First-principles data

- tetragonal NaLaNb4O12 (I4/mmm, tetragonal): r2SCAN number of 5d electrons per lanthanum atom in filled states 1.0, La 5d-band center vs. VBM (occupied states) -3.07 eV, number of 4f electrons per lanthanum atom in filled states 0.2, La 4f-band center vs. VBM (occupied states) -1.91 eV, number of 4d electrons per niobium atom in filled states 2.4, Nb 4d-band center vs. VBM (occupied states) -4.06 eV
- YCdInS4 (Imma): r2SCAN number of 3p electrons per sulfur atom in filled states 4.9, S 3p-band center vs. VBM (occupied states) -1.67 eV